Formula, Symmetry, observed, Functional, Energy of formation [eV per atom]
K2WTcO6, P-6m2, -, r²SCAN, -2.1
Mn₂OSe, I-42d, -, r2SCAN+rVV10, -1.4
Pb3Bi2Te6, R-3m, -, rev-vdW-DF2, -0.3
Cr₃MnB₂, Fmm2, -, r²SCAN, -0.2
Cr2VS4, C2/m, -, r²SCAN, -1.2
ThV₂O₆, I4/mmm, -, r2SCAN+rVV10, -3.0
NaGaOS, Pmc2₁, -, r²SCAN, -1.6
AgAsSe2, Cc, "AgAsSe2 (phase not stated): formation enthalpy -54.4 kJ/mol (298 K, EMF)", r²SCAN, -0.1